Task: estimate the r2SCAN meta-GGA result for HfTaSb in I4/mmm.
Answer: intensity reflection coefficient at 450 nm 47 %, intensity reflection coefficient at 550 nm 52 %, intensity reflection coefficient at 633 nm 49 % and intensity reflection coefficient at 650 nm 49 %